DFT results

Ca2MnFeSi2 (P-4m2), +6.75% shear strain between [001] and [100] by PBEsol -> avg. NN distance rNN 2.525 angstrom, min. Ca–1NN distance 2.933 angstrom, largest Ca–ligand distance in the first coordination shell 3.176 angstrom